amorphous HfO$_{2}$ with 6.7 OH/nm², reaction O-H* + SiH3Me → O-SiH2Me* + H2 (SiH3Me = methylsilane), A = 1.19 nm² per cell by ωB97M-V//r²SCAN+rVV10 (remark: not checked against measurements; one patch of a glass that a learned potential made; other bonds change too) => E(adsorbed products) − E(separated reactants) -0.68 eV, ΔE$_{r}$ for non-interacting reactants going to non-interacting products -0.60 eV, by-product desorption energy 0.08 eV
transition state of the gas-phase reaction MoCl5 + cyclo[NHSiH2NHSiH2] → Mo(cyclo[NSiH2NHSiH2])Cl4 + HCl, doublet path; second reactant: a molecular model of a silazane ring of two Si; surface modeled: silicon nitride by ωB97X-D3(BJ) => absolute frequency of the imaginary mode 840 1/cm, net Hirshfeld charge on the first reactant moiety -0.01 e, net spin population on the first reactant fragment 1.00
gas-phase abstraction Ir(EtCp)(cod) + CH3 → Ir(cyclo[CH2CH2CHCHCH2CHCHCH])(EtCp) + CH4, cod: 1,5-cyclooctadiene by transition-state theory with Eckart tunneling on ωB97M-V//ωB97X-D3(BJ) (remark: not checked against measurements) => log10 of the high-pressure-limit rate constant (cm³ molecule⁻¹ s⁻¹) at 100 °C -17.8, log10 of the high-pressure-limit rate constant (cm³ molecule⁻¹ s⁻¹) at 200 °C -16.9, log10 of the high-pressure-limit rate constant (cm³ molecule⁻¹ s⁻¹) at 300 °C -16.3, log10 of the high-pressure-limit rate constant (cm³ molecule⁻¹ s⁻¹) at 400 °C -15.8
otherwise H-terminated Si(001)-(2×1), reaction AsH3(g) → AsH2* + H* (dissociative adsorption) at the two atoms of one dimer (bare Si and bare Si), A = 2.36 nm² per surface cell by RPBE//r²SCAN+rVV10 (remark: not checked against measurements) => adsorption energy of the reactant before it reacts (negative values mean binding) -0.31 eV, reaction energy ΔE, separated reactants → product -2.02 eV